DFT results

We ran HSE06 on Zn on Ga's site next to interstitial H in zinc-blende GaP (F-43m) (in its lowest form at each charge) (remark: the pair may not be bound; it may have changed its form; not checked against measurements) and found that its Ev-referenced 0/-2 charge-state transition energy at -2% biaxial strain in the (001) plane, most favourable orientation is 1.864 eV.